Simulation summary

compound  case  functional  remark  result
a-SiO2 (4.1 OH/nm²)  band of the Hf-N stretch of N bonded to two C and Hf (mixed with the rock of CH3 bonded to C; 2 modes per cell) at the reacting site after the step O-H* + O-Hf(NEtMe)3* → (O)2Hf(NEtMe)2* + HNEtMe (earlier: Hf(NEtMe)4 binds at O-H and loses NEtMe as HNEtMe), 1.5 nm² supercell  rev-vdW-DF2  not checked against measurements; one small patch, and a learned potential made the glass; the product may have lower forms  absolute IR intensity A per cell (E-field perpendicular to the surface) 9.9 km/mol
otherwise uncovered (001) face of silicon in its 2×1 reconstruction  band of the bend of SnH bonded to three Si (2 modes per cell) at the reacting site before the step Cl* + H* → HCl(g) (at neighbouring atoms of two dimers in one row (Si-Cl and Sn-H)), 2.4 nm² supercell  PBEsol  not checked against measurements  absolute IR intensity A per cell (E-field perpendicular to the surface) 0.1 km/mol
hydroxyl-covered (0001) face of alpha-Al2O3 with 15.3 bridged OH groups/nm²  band of the bend of OH bonded to two Al and Hf (the higher in wavenumber of 2 such; 2 modes per cell) at the reacting site before the step O-HfCl3* + H2O → O-HfCl2(OH)* + HCl (earlier: HfCl4 binds at O-H and loses Cl as HCl), 1.4 nm² supercell  PBEsol  not checked against measurements; rough, from few k-points  IR intensity per cell summed over both in-plane directions 230 km/mol
(0001)-oriented β-Si3N4 with 6.0 NH2 and 6.0 NH surface species per nm²  band of the N-H stretch of weakly hydrogen-bonded NH2 bonded to Hf and Si (one mode per cell) at the reacting site before the step N-HfCl3* + NH3 → N-HfCl2(NH2)* + HCl (earlier: HfCl4 binds at N-H and loses Cl as HCl), 1.5 nm² supercell  PBEsol  not checked against measurements  absolute IR intensity A per cell (E-field perpendicular to the surface) 43 km/mol
Ge(111) with a full monolayer of H in on-top sites  band of the bend of GeH bonded to three Ge (2 modes per cell) at the reacting site before the step Ge-H* + HfCl4 → Ge-HfCl3* + HCl, 1.2 nm² supercell  PBEsol  not checked against measurements  absolute IR intensity A per cell (E-field perpendicular to the surface) 0.0 km/mol
hydroxylated (-111)-oriented monoclinic HfO2 surface with 2.3 × 10¹⁴ terminal and 2.3 × 10¹⁴ bridging OH per cm²  band of the bend of OH bonded to two Hf (the higher in wavenumber of 2 such; one mode per cell) at the reacting site after the step O-H* + SiMe2(NMe2)2 → O-SiMe2(NMe2)* + HNMe2, 1.3 nm² supercell  rev-vdW-DF2  not checked against measurements; the product may have lower forms  absolute IR intensity A per cell (E-field perpendicular to the surface) 0.7 km/mol